DFT results

We ran r²SCAN on B at the Σ17 (530)[001] symmetric tilt grain boundary in bcc W (1.14 solute atoms per nm²) (remark: this method missed its lab check) and found that its segregation energy at the most stable site, relative to the most stable site in bulk W (negative = bound) is -3.97 eV.